Calculated properties

fluorinated monoclinic HfO$_{2}$($\bar{1}$11) with 18.3 × 10¹⁴ F atoms/cm², recoil ejection of O from the surface, single trajectory, 14.48 eV given to the O 1.84 Å lower than the top atom of the slab (3 O-Hf bonds to the surface), directed 50° off the outward normal along a random unobstructed azimuth, 1.31 nm² lateral cell, 0 K
functional: r²SCAN molecular dynamics
restoring force F acting on the recoiling O atom at 6.29 fs: 1.53 eV/Å
restoring force F acting on the recoiling O atom at 12.75 fs: 4.67 eV/Å
restoring force F acting on the recoiling O atom at 20.53 fs: 1.84 eV/Å
restoring force F acting on the recoiling O atom at 30.8 fs: 1.28 eV/Å
restoring force F acting on the recoiling O atom at 41.67 fs: 0.87 eV/Å
restoring force F acting on the recoiling O atom at 54.49 fs: 0.30 eV/Å